Computed values

triclinic Cd3Ga2N2O4Zn (space group P1, No. 1); rMS-RPBEl (remark: doubtful: it includes the strain energy of another functional's geometry); energy of mixing ΔE_mix (reference states: Zn2GaNO2 and Cd2GaNO2, both in space group Cmc21) 8.356 meV per atom